r2SCAN meta-GGA predicts that rhombohedral bismuth antimonide BiSb3 (space group R-3m, No. 166) (remark: without LO-TO splitting) has a top optical phonon of 154 cm-1.
SevenNet-l3i5 (machine-learned potential) predicts that hexagonal ordered Sn0.5Ge0.25Si0.25 (space group P-6m2, No. 187) (remark: without LO-TO splitting) has a top optical phonon of 397 cm-1.
r2SCAN meta-GGA predicts that trigonal lead ruthenium oxide PbRu2O6 (space group P-31m, No. 162) (using the PbMn2O6 cell parameters) (remark: without LO-TO splitting) has a top optical phonon of 652 cm-1.
GFN1-xTB (tight binding) gives trigonal CGe6Si (space group P3m1, No. 156) ((0001)-plane biaxial strain: +1.5%, cell clamped out of plane) (remark: without LO-TO splitting) a top optical phonon of 530 cm-1.
HSE06 hybrid DFT gives rock-salt CTi (space group Fm-3m, No. 225) (ε_[001] = +1.5%, uniaxial) (remark: without LO-TO splitting) a top optical phonon of 534 cm-1.
SevenNet-0 (machine-learned potential) predicts that hexagonal Mg-Li compound MgLi5 (space group P-62m, No. 189) (remark: without LO-TO splitting) has a top optical phonon of 223 cm-1.
SevenNet-l3i5 (machine-learned potential) gives K2CdSnS4 (space group C2) (remark: without LO-TO splitting) a top optical phonon of 323 cm-1.
DFT (PBEsol) gives tetragonal cadmium tin selenide Cd3SnSe4 (space group I-42m, No. 121) (under uniaxial strain of +2% in the [100] direction, other dimensions fixed) (remark: without LO-TO splitting) a top optical phonon of 169 cm-1.
r2SCAN meta-GGA predicts that rhombohedral S2SeZn3 (space group R3m, No. 160) (remark: without LO-TO splitting) has a top optical phonon of 335 cm-1.
MACE-MPA-0 (machine-learned potential) predicts that tetragonal Ir-Rh-Al compound IrRh4Al5 (space group P4/m, No. 83) (remark: without LO-TO splitting) has a top optical phonon of 351 cm-1.
DFT (PBEsol) predicts that orthorhombic Hf-Ti-Zr-Ag compound Hf2TiZr6Ag3 (space group Cmmm, No. 65) (remark: without LO-TO splitting) has a top optical phonon of 208 cm-1.
r2SCAN+D3(BJ) gives triclinic AsHg2I2 (space group P-1, No. 2) (remark: without LO-TO splitting) a top optical phonon of 246 cm-1.